Computed values

* the reaction Si3H8* + I* → SiH3SiH2SiH2* + HI* on Si-terminated TaSi2(10-12) precovered with 6.5 I per nm², 1.53 nm² cell: optB88-vdW//rev-vdW-DF2 (remark: the same calculation in rev-vdW-DF2 missed its lab check on clean surfaces' barriers; the barrier may be too high, as the path starts above the reactants' lowest state; the surface itself rearranges; the layer rearranges into a higher form than its reference, and a lower one may exist; the search may have missed a lower arrangement of the layer; a lower path, on which other bonds change too, may exist; it binds differently on the clean surface; the clean surface's value is doubtful) change in transition-state energy from the clean surface, with both energies relative to the gas 3.18 eV
* reaction Rh(acac)3* + O* → Rh(CH3C(O)CHC(CH2)O)(acac)2* + OH* on Rh(211) precovered with 5.6 O per nm², 1.78 nm² cell, acac: acetylacetonate: RPBE//rev-vdW-DF2 (remark: the clean surface's cell may differ in width) change in transition-state energy from the clean surface, with both energies relative to the gas 1.11 eV
* the reaction CH3CH2I* → CH3CHI* + H* on Mo(110) precovered with 10.7 F per nm², 1.12 nm² cell: rev-vdW-DF2 (remark: this method missed its lab check on clean surfaces' barriers; the layer has a lower arrangement that the search missed; the layer rearranges into a higher form than its reference, and a lower one may exist; the clean surface's value is doubtful) change in transition-state energy from the clean surface, with both energies relative to the gas 1.27 eV
* the reaction Ir(CH2CHCH2)3* → Ir(CH2CHCH2)2(CH2CCH2)* + H* on Ir(111) precovered with 5.0 CH3C per nm², 1.61 nm² cell: optB88-vdW//rev-vdW-DF2 (remark: the same calculation in rev-vdW-DF2 missed its lab check on clean surfaces' barriers; the barrier may be too low, as DFT didn't follow the whole path; it binds differently on the clean surface; the clean surface's cell may differ in width) change in transition-state energy from the clean surface, with both energies relative to the gas 0.68 eV
* reaction Ru(C2H5)Cp(CO)2* → Ru(C2H5)(CO)2* + (Cp)* on Ru(10-15) precovered with 1.8 (Cp) per nm², supercell area of 1.69 nm²: rev-vdW-DF2 (remark: this method missed its lab check on clean surfaces' barriers; the barrier may be far too high, as the path may not begin at the reactant's lowest pose; DFT didn't follow the whole path; it binds differently on the clean surface; the clean surface's value is doubtful) change in transition-state energy from the clean surface, with both energies relative to the gas 0.99 eV
* the reaction Co(Me-amd)2* → Co(CH3NC(CH3)NCH2)(Me-amd)* + H* on Co/Si-terminated CoSi(100) precovered with 2.6 N(CH3)2 per nm², 1.56 nm² cell, Me-amd: N,N'-dimethylacetamidinate: optB88-vdW//rev-vdW-DF2 (remark: the same calculation in rev-vdW-DF2 missed its lab check on clean surfaces' barriers; the clean surface was searched harder than the layer; it binds differently on the clean surface) change in transition-state energy from the clean surface, with both energies relative to the gas 2.37 eV
* TaCl* → Ta* + Cl* elementary step on the (110) facet of Al3Ta (Al termination, 8.6 C/nm² precoverage), supercell area of 1.4 nm²: RPBE//rev-vdW-DF2 (remark: the layer has a lower arrangement that the search missed; the saddle has no imaginary mode on a rigid slab; the surface itself rearranges; may include a further rebuilding of the surface) change in transition-state energy from the clean surface, with both energies relative to the gas -2.70 eV
* reaction Ni(tmeda)Cl2* + Si* → Ni(tmeda)Cl* + SiCl* on Ni/Si-terminated NiSi(111) precovered with 2.6 Si per nm², 1.54 nm² cell, tmeda: tetramethylethylenediamine: optB88-vdW//rev-vdW-DF2 (remark: the same calculation in rev-vdW-DF2 missed its lab check on clean surfaces' barriers; the clean surface's cell may differ in width; the clean surface's value is doubtful; further bonds break past the saddle; it binds differently on the clean surface) change in transition-state energy from the clean surface, with both energies relative to the gas 0.12 eV
* reaction OH* → H* + O* on Ru/Si-terminated CsCl-type RuSi(110) precovered with 10.3 O per nm², supercell area of 0.97 nm²: rev-vdW-DF2 (remark: this method missed its lab check on clean surfaces' barriers; the layer has a lower arrangement that the search missed; the surface itself rearranges; counts from the reactant's rearranged layer; may include a further rebuilding of the surface; the barrier may be too low, as DFT didn't follow the whole path) change in transition-state energy from the clean surface, with both energies relative to the gas -0.42 eV
* reaction SiH3Cl* → SiH2Cl* + H* on Si-terminated CoSi2(111) precovered with 0.7 iPr-dad per nm², 1.49 nm² cell, iPr-dad: 1,4-diisopropyl-1,4-diazabutadiene: r2SCAN+rVV10//rev-vdW-DF2 (remark: the same calculation in rev-vdW-DF2 missed its lab check on clean surfaces' barriers; the saddle is mainly another motion than the bond's breaking; the clean surface's cell may differ in width; DFT didn't follow the whole path; the clean surface's value is doubtful) change in transition-state energy from the clean surface, with both energies relative to the gas -0.10 eV
* reaction Si2Cl6* → 2 SiCl3* on Si-terminated PtSi(011) (axes b < a < c) precovered with 17.7 Pt per nm², supercell area of 1.58 nm²: optB88-vdW//rev-vdW-DF2 (remark: the same calculation in rev-vdW-DF2 missed its lab check on clean surfaces' barriers; a lower path, on which other bonds change too, may exist; only an estimate, as no saddle converged; it binds differently on the clean surface; the clean surface's value is doubtful) change in transition-state energy from the clean surface, with both energies relative to the gas -0.21 eV
* the reaction Ni(CO)4* → Ni(CO)3* + CO* on Al/Ni-terminated NiAl(110) precovered with 3.2 CH3 per nm², 0.94 nm² cell: optB88-vdW//rev-vdW-DF2 (remark: the same calculation in rev-vdW-DF2 missed its lab check on clean surfaces' barriers; the clean surface was searched harder than the layer; the clean surface's value is doubtful) change in transition-state energy from the clean surface, with both energies relative to the gas -0.08 eV
* the reaction Si3H8* → SiH3SiH2* + SiH3* on Si-terminated Mo3Si(110) precovered with 8.9 Cl per nm², 1.35 nm² cell: r2SCAN+rVV10//rev-vdW-DF2 (remark: the same calculation in rev-vdW-DF2 missed its lab check on clean surfaces' barriers; the layer rearranges into a higher form than its reference, and a lower one may exist; DFT didn't follow the whole path; it binds differently on the clean surface) change in transition-state energy from the clean surface, with both energies relative to the gas 3.75 eV
* reaction Si2H6* → SiH3SiH2* + H* on Si-terminated MnP-type RhSi(011) (axes b < a < c) precovered with 4.4 CH2CHCH2 per nm², supercell area of 1.58 nm²: r2SCAN+rVV10//rev-vdW-DF2 (remark: the same calculation in rev-vdW-DF2 missed its lab check on clean surfaces' barriers; the barrier may be too high, as the path starts above the reactants' lowest state; the layer rearranges into a higher form than its reference, and a lower one may exist; the clean surface was searched harder than the layer; the saddle is mainly another motion than the bond's breaking; it binds differently on the clean surface) change in transition-state energy from the clean surface, with both energies relative to the gas 1.70 eV
* H loss from Si2H6* to give SiH3SiH2* and H* on the Si-terminated (112) facet of tetragonal-phase WSi2 already carrying 12.9 O adatoms per nm², supercell area of 1.24 nm²: r2SCAN+rVV10//rev-vdW-DF2 (remark: the same calculation in rev-vdW-DF2 missed its lab check on clean surfaces' barriers; the surface itself rearranges; may include a further rebuilding of the surface; it binds differently on the clean surface) change in transition-state energy from the clean surface, with both energies relative to the gas 0.71 eV